Computed values

With r²SCAN+U, we obtain for Mg5 Mn1 O6 in C2/m, #12 a mean Mn spin magnetic moment including the spin polarization it induces of 5 μ_B. With r2SCAN, we obtain for Cu2 Gd1 In1 O4 in P-3m1, #164 a mean Gd spin magnetic moment including the spin polarization it induces of 7 μ_B. Calculations on BaCa2RuO5 in Immm with r2SCAN yield a mean Ru spin magnetic moment including the spin polarization it induces of 1.97 μ_B. Calculations on O6 Pt1 Sr2 Y1 in Fm-3m, #225 with r2SCAN yield a mean Pt spin magnetic moment including the spin polarization it induces of 0.93 μ_B.